Computed values

Compound, Symmetry, Case, Theory, Remark, Result
CrNiBAs, Pm, pressure: 6 GPa, RPBE, -, density of states within about 0.2 eV of the Fermi level 0.602 states/eV per atom
Ti3GeS4O, P-6m2, -, PBE, -, density of states within about 0.2 eV of the Fermi level 0.694 states/eV per atom
WTaGe2Si2, P4mm, -, PBEsol, -, density of states within about 0.2 eV of the Fermi level 0.253 states/eV per atom
LiCu, Pm-3m, using the LiAu cell parameters, PBEsol, -, density of states within about 0.2 eV of the Fermi level 0.301 states/eV per atom; mean Fermi velocity 8.361 10⁵ m/s
Co2NiCu, P-6m2, -, LDA (VWN), -, density of states within about 0.2 eV of the Fermi level 0.985 states/eV per atom; mean Fermi velocity 3.011 10⁵ m/s; spin polarisation near the Fermi level -65.70 %; largest spin moment on one atom 1.670 μB
WMo2GeSi5, Cm, -, LAK, -, density of states within about 0.2 eV of the Fermi level 0.066 states/eV per atom
rock-salt ZnS, Fm-3m, -, PBE, doubtful, density of states within about 0.2 eV of the Fermi level 0.116 states/eV per atom
SnGaGe2, Pmm2, on the lattice of SnSiGe2, LDA, "doubtful: the k-mesh, or the interpolation on it, may be too coarse", density of states within about 0.2 eV of the Fermi level 0.466 states/eV per atom
Co2NiSi6, I4/mmm, -, LAK, -, density of states within about 0.2 eV of the Fermi level 0.227 states/eV per atom
RuCoNi2, F-43m, -, PBEsol, -, density of states within about 0.2 eV of the Fermi level 1.577 states/eV per atom; mean Fermi velocity 1.647 10⁵ m/s; spin polarisation near the Fermi level 2.68 %; largest spin moment on one atom 1.701 μB
Co6PtNi, P-6m2, -, r2SCAN, -, density of states within about 0.2 eV of the Fermi level 0.529 states/eV per atom; spin polarisation near the Fermi level -50.63 %; largest spin moment on one atom 1.901 μB
Ta2NbWRu4, P4mm, pressure: 4 GPa, PBEsol, -, density of states within about 0.2 eV of the Fermi level 0.938 states/eV per atom
PbGe2SnTe5, P3m1, pressure: 1 GPa, vdW-DF, doubtful, density of states within about 0.2 eV of the Fermi level 0.473 states/eV per atom
SnSiGe2, P3m1, under uniaxial strain of +3% in the [11-20] direction, WC, -, density of states within about 0.2 eV of the Fermi level 0.074 states/eV per atom
ε-Ag3Sn, -, under uniaxial strain of +1.6% in the [001] direction, PBE, -, "density of states within about 0.2 eV of the Fermi level 0.298 states/eV per atom; energy relative to the unstrained cell 0.675 meV/atom; uniaxial stress, positive in tension 0.448 GPa"
TaCrMo2P4, Pmm2, -, LAK, -, density of states within about 0.2 eV of the Fermi level 0.422 states/eV per atom